Simulation summary

* hydroxylated monoclinic HfO2(001), with 7.6 bridging OH per nm², then modified (added HCl: 0.9 per nm²), recoil ejection of Cl from the surface, kick along the outward normal to the Cl atom, which has 1 Cl-Hf bond to the surface and is outermost, 1.06 nm² cell at 0 K, one trajectory after a recoil of 6.365 eV: r²SCAN molecular dynamics instantaneous restoring force experienced by Cl at time 8.8 fs 1.44 eV/Å, instantaneous restoring force experienced by Cl at time 17.8 fs 1.52 eV/Å, instantaneous restoring force experienced by Cl at time 28.3 fs 1.23 eV/Å, instantaneous restoring force experienced by Cl at time 38.8 fs 0.98 eV/Å, instantaneous restoring force experienced by Cl at time 50.8 fs 0.78 eV/Å